First-principles data

Sn3GeO8 (space group Immm); r2SCAN meta-GGA; r2SCAN gap without the coupling: 1.77 eV
C11H9N5OS (space group P-1); r²SCAN+rVV10; electron mass (at 15° from [110]): 6.8 m_e; electron mass (at 15° from [1−10]): 7.3 m_e; electron mass (at 19° from the normal to the ab plane): 23 m_e
Co5Ni2 (space group C2/m); r2SCAN meta-GGA; site moments (Ni): 0.72 μB
hexagonal NbMnSi (space group P-62m, hexagonal); r2SCAN meta-GGA; mean Bader basin volume (Nb): 14.5 Å³; mean Bader basin volume (Mn): 12.1 Å³; mean Bader basin volume (Si): 16.5 Å³